Calculated properties

Within PBEsol on rescaled r²SCAN geometries, an isolated 1.12 nm thick (110) slab of Mo (molybdenum) (Im-3m, no. 229) (5 atomic planes, ordered array of 7.1 H adatoms per nm² on the upper surface, at 300 K, current flow in the [001] direction) (remark: not checked against measurements) is found to have a ballistic Landauer conductance per width of 17.1 G₀/nm, an area-specific ballistic conductance G_bal/A of 1.20 ×10¹⁵ S/m², a bulk-normalized ballistic conductance per area of 0.914, a σ/σ_bulk in the constant relaxation time approximation with τ = τ_bulk of 0.677 and a ballistic conductance ratio G/G_clean (same crystallographic direction) of 0.836.
Within DFT-r2SCAN, the 18 O atoms (those within 4 Å of the defect) at an O vacancy holding one H (charge -1; as H on metal; the missing O was bonded to 1 Ga and 2 Zn; nearest metals Zn at 1.6 Å, Zn at 1.7 Å, Zn at 2.1 Å, Zn at 2.2 Å and Zn at 3.3 Å) in amorphous phase of In-Ga-Zn-O with 1:1:4 cation stoichiometry (remark: not checked against measurements; a learned potential made the glass; it may ionize in a larger cell; metals trap two of the electrons, and in HSE06 such forms are almost never as stable as charge +1; includes a lasting rearrangement of the glass; without the cell's charged background, about 0.2 eV higher per unit of positive charge) is found to have an average initial-state O 1s BE shift vs. the same atoms in the defect-free cell of -0.04 eV.
Within ωB97M-V//PBE0-D3(BJ), the gas-phase reaction AsMe2(OtBu) → AsMe2 + OtBu (remark: not checked against measurements) is found to have a DH_298 (bond dissociation enthalpy) of 301.7 kJ mol⁻¹, a Δ_rG (298 K, 1 bar) of 248 kJ mol⁻¹, a Δ_rG (500 K, 1 bar) of 210 kJ mol⁻¹ and a Δ_rG (700 K, 1 bar) of 172 kJ mol⁻¹.
Within ωB97X-D3(BJ), the transition state of the gas-phase ligand exchange Ir(acac)(CO)2 + SiH2I2 → IrI(CO)2 + SiH2IOC(CH3)(CHC(CH3)(O)) (singlet path, step 1 of 2; acac: acetylacetonate) is found to have an iridium–oxygen distance for the bond that the reaction cleaves of 2.09 Å, a Mayer bond order of the Ir–O bond broken in the reaction of 0.46, a silicon–iodine distance for the bond that the reaction cleaves of 2.49 Å, a Mayer bond order of the Si–I bond broken in the reaction of 0.94, an Ir–I separation for the bond created by the reaction of 2.76 Å and a Mayer bond order for the iridium–iodine bond established in the course of the reaction of 0.39.